First-principles data

Within r²SCAN+rVV10, Lu4C3 (I-43d) is found to have a density of 11.32 g/cc, an E_compound − E_competing phases of -24 meV/atom and a cohesive energy of 6.47 eV atom⁻¹.
Within DFT (r2SCAN), LaPb7 (P4/mmm, no. 123) is found to have a density of 10.68 g/cc, an E_compound − E_competing phases of 16 meV/atom, a cohesive energy of 3.22 eV atom⁻¹ and an electronic density of states at the Fermi level N(E_F) of 0.52 per eV per atom.
Within DFT (r2SCAN), Mg6SbPN2 (P4/mmm, no. 123) is found to have a density of 3.53 g/cc and a cohesive energy of 3.39 eV atom⁻¹.
Within DFT (r2SCAN), Ag2BeSiO4 (Pc, no. 7) is found to have a density of 5.88 g/cc, an E_compound − E_competing phases of 14 meV/atom and a cohesive energy of 5.13 eV atom⁻¹.
GeSi16Se15S16 (P1, no. 1) was studied in vdW-DF3-opt2, where its density equals 3.15 g/cc.
TbEr3Br6 (P2/m, no. 10) was studied in r²SCAN+rVV10, where its density equals 6.24 g/cc and its E_compound − E_competing phases equals 27 meV/atom.
Ti5O7 (C2/m, no. 12) was studied in DFT (r2SCAN), where its density equals 4.79 g/cc, its E_compound − E_competing phases equals 27 meV/atom, its cohesive energy equals 6.69 eV atom⁻¹ and its electronic density of states at the Fermi level N(E_F) equals 0.43 per eV per atom.
Within DFT (r2SCAN), PrMnNi4 (F-43m, no. 216) is found to have a density of 8.32 g/cc, an E_compound − E_competing phases of 53 meV/atom and an electronic density of states at the Fermi level N(E_F) of 0.81 per eV per atom.
Within DFT (r2SCAN), B1 tantalum carbide is found to have a density of 14.43 g/cc, an E_compound − E_competing phases of -30 meV/atom, a cohesive energy of 8.47 eV atom⁻¹ and an electronic density of states at the Fermi level N(E_F) of 0.30 per eV per atom. Experiment gives TaC (Fm-3m) a density of 14.48 g/cm³ (fcc) and a cohesive energy of 1635 kJ/mol (B1).
Ni8Cu3Ga4Sn2Ge2 (P1, no. 1) was studied in DFT (r2SCAN), where its density equals 8.39 g/cc, its E_compound − E_competing phases equals 41 meV/atom, its cohesive energy equals 4.15 eV atom⁻¹ and its electronic density of states at the Fermi level N(E_F) equals 0.49 per eV per atom.
LiMg3NiO5 (Cm, no. 8) was studied in r²SCAN+U, where its density equals 4.09 g/cc and its E_compound − E_competing phases equals 27 meV/atom.
Sn2SbAs (R-3m) was studied in r²SCAN+rVV10, where its density equals 6.76 g/cc, its cohesive energy equals 3.16 eV atom⁻¹ and its electronic density of states at the Fermi level N(E_F) equals 0.43 per eV per atom.
Within DFT (r2SCAN), spinel GaV2O4 (Fd-3m) is found to have a density of 5.36 g/cc, an E_compound − E_competing phases of -24 meV/atom, a cohesive energy of 5.79 eV atom⁻¹ and an electronic density of states at the Fermi level N(E_F) of 0.17 per eV per atom.
Within DFT (r2SCAN), CoIr2B2 (R-3m, no. 166) is found to have a density of 14.58 g/cc and an electronic density of states at the Fermi level N(E_F) of 0.44 per eV per atom.
Within DFT (r2SCAN), SrAl3Si (P4/nmm) is found to have a density of 3.07 g/cc, an E_compound − E_competing phases of 49 meV/atom, a cohesive energy of 3.71 eV atom⁻¹ and an electronic density of states at the Fermi level N(E_F) of 0.33 per eV per atom.
Within DFT (r2SCAN), Cs2BaCaH6 (Fm-3m, no. 225) is found to have a density of 3.23 g/cc, an E_compound − E_competing phases of 44 meV/atom and a cohesive energy of 2.41 eV atom⁻¹.
Within DFT (r2SCAN), iridium is found to have a density of 22.47 g/cc, an E_compound − E_competing phases of 0 meV/atom, a cohesive energy of 7.12 eV atom⁻¹ and an electronic density of states at the Fermi level N(E_F) of 0.87 per eV per atom. Experimentally, it has a density of 22420 kg/m³ (fcc, 290 K) and a cohesive energy of 165 kcal/mol (heat of atomization).
magnesium silicon phosphide (P-4m2, no. 115) was studied in DFT (r2SCAN), where its density equals 2.29 g/cc and its cohesive energy equals 3.72 eV atom⁻¹. Experiment gives MgSiP2 (chalcopyrite, I-42d) a density of 2.29 g/cm³ (from lattice constants).
Ni8Cd2Zn5Al2 (I4/mmm, no. 139) was studied in DFT (r2SCAN), where its density equals 8.39 g/cc, its E_compound − E_competing phases equals 19 meV/atom, its cohesive energy equals 3.47 eV atom⁻¹ and its electronic density of states at the Fermi level N(E_F) equals 0.42 per eV per atom.
Within HSEsol, Cs7CuPt4Br8Cl16 (Cmm2, no. 35) is found to have a density of 4.39 g/cc and an E_compound − E_competing phases of 27 meV/atom.
KGa3O5 (P2_12_12_1, no. 19) was studied in DFT (r2SCAN), where its density equals 4.17 g/cc, its E_compound − E_competing phases equals 27 meV/atom and its cohesive energy equals 4.67 eV atom⁻¹.
PdHf15O32 (C2, no. 5) was studied in DFT (r2SCAN), where its density equals 9.39 g/cc, its E_compound − E_competing phases equals 39 meV/atom and its cohesive energy equals 7.52 eV atom⁻¹.
Within r²SCAN+rVV10, CaSi2O5 (P2_1/c, no. 14) is found to have a density of 3.04 g/cc, an E_compound − E_competing phases of 34 meV/atom and a cohesive energy of 6.45 eV atom⁻¹.
Within DFT (r2SCAN), HfRh4Zn2 (Cmmm, no. 65) is found to have a density of 11.86 g/cc, an E_compound − E_competing phases of 122 meV/atom, a cohesive energy of 5.01 eV atom⁻¹ and an electronic density of states at the Fermi level N(E_F) of 0.56 per eV per atom.
Ir6ZnGa5 (Immm, no. 71) was studied in DFT (r2SCAN), where its density equals 15.78 g/cc, its E_compound − E_competing phases equals -4 meV/atom, its cohesive energy equals 5.32 eV atom⁻¹ and its electronic density of states at the Fermi level N(E_F) equals 0.15 per eV per atom.
Within DFT (r2SCAN), Sr2CoTaO6 (P6_3/mmc, no. 194) is found to have a density of 6.98 g/cc, an E_compound − E_competing phases of -24 meV/atom and a cohesive energy of 6.17 eV atom⁻¹.
La2Pd6Si (R-3m) was studied in DFT (r2SCAN), where its density equals 9.33 g/cc, its E_compound − E_competing phases equals -5 meV/atom, its cohesive energy equals 5.02 eV atom⁻¹ and its electronic density of states at the Fermi level N(E_F) equals 0.39 per eV per atom.
ZnAlSe2 (P-3m1, no. 164) was studied in r²SCAN+rVV10, where its density equals 4.36 g/cc, its E_compound − E_competing phases equals 97 meV/atom and its cohesive energy equals 3.46 eV atom⁻¹.
Within DFT (r2SCAN), TaSiS (P4/nmm, no. 129) is found to have a density of 7.65 g/cc, an E_compound − E_competing phases of 152 meV/atom, a cohesive energy of 5.89 eV atom⁻¹ and an electronic density of states at the Fermi level N(E_F) of 0.37 per eV per atom.
Ag2Hg2SiSe2S3 (C2, no. 5) was studied in DFT (r2SCAN), where its density equals 6.12 g/cc, its E_compound − E_competing phases equals 53 meV/atom and its cohesive energy equals 2.86 eV atom⁻¹.
Cd4Zn4S7 (F-43m, no. 216) was studied in DFT (r2SCAN), where its density equals 4.81 g/cc, its E_compound − E_competing phases equals 60 meV/atom and its cohesive energy equals 2.84 eV atom⁻¹.
Within r²SCAN+rVV10, MgZnBeTe3 (Cc) is found to have a density of 4.82 g/cc, an E_compound − E_competing phases of 29 meV/atom and a cohesive energy of 3.13 eV atom⁻¹.